Calculations on F₂NiS₆(010) [No. 12] (top layer F, then 2 S) with r2SCAN+rVV10 yield a vertical relaxation of surface fluorine (negative towards the centre of the slab) of -0.08 angstrom.

Calculations on MnO₄Ru(100) [No. 109] (top layer O, then MnRuO₂) with r²SCAN yield a vertical relaxation of surface oxygen (negative towards the centre of the slab) of 0.03 angstrom.

Calculations on O₂Sb(010) [No. 52] (top layer a half layer of Sb, then O) with r²SCAN yield a vertical relaxation of surface antimony (negative towards the centre of the slab) of -0.57 angstrom.

With r2SCAN+rVV10, we obtain for Ba₆Hf₅S₁₆(100) [No. 139] (top layer Ba₆Hf₅S₁₆, then Ba₆Hf₅S₁₆) a vertical relaxation of surface hafnium (negative towards the centre of the slab) of -0.12 angstrom and a vertical relaxation of surface barium (negative towards the centre of the slab) of -0.44 angstrom.

With r²SCAN, we obtain for Ba₃O₉Sc₄(0001) [No. 166] (top layer Sc, then 3 O) a vertical relaxation of surface scandium (negative towards the centre of the slab) of -0.39 angstrom.

Calculations on EuH₃Pd(100) [No. 221] (top layer a half layer of PdH₂, then EuH) with r²SCAN yield a vertical relaxation of surface palladium (negative towards the centre of the slab) of -0.30 angstrom and a vertical relaxation of surface hydrogen (negative towards the centre of the slab) of -0.21 angstrom.

Calculations on LaMg₂Ni₉(101̄1) [No. 166] (top layer a half layer of La, then Ni) with r²SCAN yield a vertical relaxation of surface lanthanum (negative towards the centre of the slab) of -0.06 angstrom.

Calculations on Cu₄K₂Se₉Y₄(100) [No. 12] (top layer a half layer of Se, then K) with r²SCAN yield a vertical relaxation of surface selenium (negative towards the centre of the slab) of -0.33 angstrom.

With r²SCAN, we obtain for As₂LaLi₃(011̄1) [No. 164] (top layer a half layer of Li, then Li and As) a vertical relaxation of surface lithium (negative towards the centre of the slab) of -0.53 angstrom.

With r2SCAN+U, we obtain for the (10-1) surface of CoB2S4O16 [P21/c] (ending in O (out of 3 O) over O, S, half a plane of O, O, S, BO, 2 O (out of 3 O) and Co) a vertical relaxation of surface oxygen (negative towards the centre of the slab) of -0.15 angstrom.

Calculations on BaIrO₆Sb(0001) [No. 149] (top layer a half layer of Ba, then 3 O) with r²SCAN yield a vertical relaxation of surface barium (negative towards the centre of the slab) of -0.46 angstrom.

Calculations on TlSe-type GaInTe₂(100) (top layer Te, then InGa) with r2SCAN+rVV10 yield a vertical relaxation of surface tellurium (negative towards the centre of the slab) of -0.04 angstrom.

With r²SCAN, we obtain for Al₄CoLa(001) [No. 51] (top layer La, then 2 Al) a vertical relaxation of surface lanthanum (negative towards the centre of the slab) of -0.10 angstrom.

With r²SCAN, we obtain for BeSe₂Zn(110) [No. 26] (top layer BeSe2Zn, then BeSe2Zn) a vertical relaxation of surface beryllium (negative towards the centre of the slab) of -0.56 angstrom and a vertical relaxation of surface zinc (negative towards the centre of the slab) of -0.48 angstrom.

With r²SCAN, we obtain for Ga₃Zr₅(0001) [No. 193] (top layer a half layer of Zr, then Zr₃Ga₃) a vertical relaxation of surface zirconium (negative towards the centre of the slab) of -0.10 angstrom.

Calculations on O₈PdS₂(110) [No. 12] (top layer O, then O and S) with r2SCAN+rVV10 yield a vertical relaxation of surface oxygen (negative towards the centre of the slab) of 0.01 angstrom.